Simulation summary

* Br atom transfer from adsorbed Al(C$_2$H$_5$)Br to the Al-terminated Al$_3$Ta(110) surface, leaving Al(C$_2$H$_5$)*: rev-vdW-DF2 (remark: the saddle has no imaginary mode on a rigid slab) Al-Br bond length in the transition state (breaking bond) 4.83 Å, zero-point energy correction to the forward activation energy -0.01 eV
* Br atom transfer from adsorbed AlBrI$_3$ to the Al-terminated Al$_3$Ti(110) surface, leaving AlI$_3$*: rev-vdW-DF2 Al-Br bond length in the transition state (breaking bond) 3.92 Å, magnitude of the imaginary frequency at the transition state in the rigid-slab approximation 13 1/cm, net Bader charge of the adsorbate at the transition state -0.84 e, zero-point energy correction to the forward activation energy -0.01 eV
* Al(N(CH$_3$)$_2$)Br$_2$* → Al(N(CH$_3$)$_2$)Br* + Br* on the Al/Sc-terminated Al$_3$Sc(111) surface: rev-vdW-DF2 Al-Br bond length in the transition state (breaking bond) 3.16 Å, magnitude of the imaginary frequency at the transition state in the rigid-slab approximation 3 1/cm, net Bader charge of the adsorbate at the transition state -1.16 e, zero-point energy correction to the forward activation energy -0.03 eV